{"compound": "the reaction Mo(CH2CHCH2)Cp(CO)2* + O* → Mo(CH2CHCH)Cp(CO)2* + OH* on Mo(110)", "method": "RPBE//rev-vdW-DF2", "activation barrier from the separately adsorbed reactants [eV]": 1.78}
{"compound": "surface reaction CH₃C(CH)CHC(CH₂)CH₂(ads) + O(ads) → CH₃C(C)CHC(CH₂)CH₂(ads) + OH(ads) on Ru(101̄5)", "method": "optB88-vdW//rev-vdW-DF2", "remark": "the same calculation in rev-vdW-DF2 missed its lab check", "activation barrier from the separately adsorbed reactants [eV]": 1.17}
{"compound": "surface reaction Rh(CH₂CHCH₂)₃(ads) + H(ads) → Rh(CH₂CHCH₂)₂(ads) + CH₃CHCH₂(ads) on Rh(211)", "method": "r²SCAN+rVV10//rev-vdW-DF2", "remark": "the same calculation in rev-vdW-DF2 missed its lab check; the saddle is only one stage's, and another may be higher; DFT didn't follow the whole path; the slab's lower magnetic state isn't used", "activation barrier from the separately adsorbed reactants [eV]": 1.14}
{"compound": "reaction Ir(MeCp)(cod)* + O* → Ir(MeCp)* + cyclo[CH(O)CH2CH2CHCHCH2CH2CH]* on Ir(111)", "system": "cod: 1,5-cyclooctadiene", "method": "RPBE//rev-vdW-DF2", "remark": "the path may rise further; only an estimate, as no saddle converged", "activation barrier from the separately adsorbed reactants [eV]": 2.09}